{"formula": "TaVW2", "sg": "Immm, orthorhombic", "xc": "r²SCAN", "cell volume per atom [Å³ per atom]": 15.7}
{"formula": "iron titanium trioxide (FeTiO3)", "sg": "R3c, rhombohedral", "xc": "r²SCAN+rVV10", "calculated energy band gap [eV]": 0.67}
{"formula": "Co3CrO5(OH)3", "sg": "Pm, monoclinic", "xc": "r²SCAN", "elastic shear modulus [GPa]": 147, "Young's modulus [GPa]": 361}
{"formula": "CdGaAlTe4", "sg": "I-4", "xc": "r²SCAN", "cell volume per atom [Å³ per atom]": 32.7}
{"formula": "MnPtAl", "sg": "P6_3/mmc, hexagonal", "xc": "r²SCAN", "remark": "the magnetic order is undecided", "magnetic moment per atom [μB per atom]": 1.33}
{"formula": "lithium metaphosphate (LiPO3)", "sg": "Cc, monoclinic", "xc": "G0W0 with the Bethe-Salpeter equation (from r²SCAN)", "calculated optical band gap (G0W0-BSE) [eV]": 8.24, "energy of the lowest-lying direct excitonic state at the G₀W₀+BSE level [eV]": 8.24, "calculated binding energy of the exciton associated with the optical gap [eV]": 1.57}
{"formula": "Ca2PN3", "sg": "Cmc2_1, orthorhombic", "xc": "GGA-PBE", "ρ_calc [g cm⁻³]": 3.03, "cohesive energy of the solid [eV/atom]": 4.88}
{"formula": "FeNi4", "sg": "P6_3/mmc, hexagonal", "xc": "r²SCAN", "cell volume per atom [Å³ per atom]": 10.8}
{"formula": "K4La7Cl25", "sg": "Pm, monoclinic", "xc": "HSEsol", "formation energy from the elements [eV/atom]": -2.55}
{"formula": "silver hexachlororhenate(IV) (Ag2ReCl6)", "sg": "R-3, rhombohedral", "xc": "HSE", "calculated energy band gap [eV]": 2.53}
{"formula": "TiNb4", "sg": "I4/m, tetragonal", "xc": "r²SCAN", "cell volume per atom [Å³ per atom]": 17.9}
{"formula": "FePd2Be3", "sg": "P4/mmm, tetragonal", "xc": "r²SCAN", "ρ_calc [g cm⁻³]": 7.68, "cohesive energy of the solid [eV/atom]": 4.42, "DOS at the Fermi level [per eV per atom]": 0.316}